Simulation summary

Formula	Space group	Functional	Result	expt.
niobium tetratelluride	#124	r²SCAN+rVV10	interband ε2 (0.5 eV) 25; interband ε2 (0.75 eV) 5.4; interband ε2 (1 eV) 8.0; interband ε2 (1.25 eV) 16; interband ε2 (1.5 eV) 14; interband ε2 (2 eV) 15	-
CsCuPuTe₃ (cesium copper plutonium telluride)	#63	r²SCAN+rVV10	electron effective mass 7.40 m_e	-
Br₃Cs₂ISn	#107	r²SCAN+rVV10	band centre from the valence band top (filled shells, I 5p) -2.27 eV; electrons per atom (filled shells, Br 4p) 5.5; band centre from the valence band top (filled shells, Br 4p) -3.33 eV	-
Mn2GeO4	Pnma	r²SCAN+U shifted to the HSE06 gap	refractive index at long wavelengths 1.87; electronic permittivity 3.48; refractive index at 589 nm 1.90; birefringence at long wavelengths 0.066; birefringence at 589 nm 0.070; Abbe number 30	Mn2GeO4 (high-pressure form, orthorhombic, Pbam): refractive index = 2.04 (mean index)
C16H16N2O10Zn	P1	r²SCAN+rVV10	bulk modulus 26 GPa	-
Ca2MgIrO6	C2/m	r2SCAN meta-GGA	mean Bader basin volume (Ca) 11.7 Å³; mean Bader basin volume (Mg) 4.4 Å³; mean Bader basin volume (Ir) 10.2 Å³; mean Bader basin volume (O) 12.8 Å³	-
half-Heusler CoGeNb	-	r2SCAN meta-GGA	mean Bader charge (Nb) 1.28 e; mean Bader charge (Co) -0.83 e; mean Bader charge (Ge) -0.45 e	-
Ni-Cu-Zn compound NiCuZn	#44	r2SCAN meta-GGA	mean Bader charge (Ni) -0.18 e; mean Bader charge (Cu) -0.05 e; mean Bader charge (Zn) 0.24 e	-